Calculations on In2KCl3 (Immm, #71) with r²SCAN (remark: without LO-TO splitting) yield a highest phonon wavenumber at q = 0 (without LO–TO splitting) of 143 cm^-1.
With MACE-MPA-0 (machine-learned potential), we obtain for Ti2HfSr3O9 (P-3m1, #164) (remark: without LO-TO splitting) a highest phonon wavenumber at q = 0 (without LO–TO splitting) of 827 cm^-1.